Simulation summary

At the PBEsol level, Rh replacing Si in cobalt monosilicide (No. 198) (remark: it's magnetic in only some functionals) shows a local magnetic moment of the Rh defect atom along the cell's of 0.00 μB.